{"compound": "monoclinic ScAl3N4(010)/1L molybdenum disulfide stack", "method": "r2SCAN+rVV10", "remark": "this method missed its lab check", "static permittivity of the film along the normal": 9.15}
{"compound": "Fm-3m BaF2(111) on P-6m2 WC(10-11)", "method": "r2SCAN+rVV10", "remark": "this method missed its lab check", "static permittivity of the film along the normal": 7.40}
{"compound": "cubic yttrium oxide (110)/α-W(110) stack", "method": "r2SCAN+rVV10", "remark": "this method missed its lab check", "static permittivity of the film along the normal": 12.5}
{"compound": "monoclinic lanthanum disilicate (001)/hexagonal tungsten carbide (10-10) stack", "method": "r2SCAN+rVV10", "remark": "this method missed its lab check", "static permittivity of the film along the normal": 10.7}
{"compound": "cubic strontium fluoride (110)/1L tungsten diselenide stack", "method": "r2SCAN+rVV10", "remark": "this method missed its lab check", "static permittivity of the film along the normal": 6.40}
{"compound": "zircon-type zirconium silicate (110)/bcc niobium(110) stack", "method": "r2SCAN+rVV10", "remark": "this method missed its lab check", "static permittivity of the film along the normal": 12.4}
{"compound": "R-3c Al2O3(01-12) on Fm-3m TaC(100)", "method": "r2SCAN+rVV10", "remark": "this method missed its lab check", "static permittivity of the film along the normal": 9.91}
{"compound": "rhombohedral lanthanum aluminate (10-14) (distorted by relaxation)/fluorite-type nickel disilicide (110) stack", "method": "r2SCAN+rVV10", "remark": "this method missed its lab check", "static permittivity of the film along the normal": 27.2}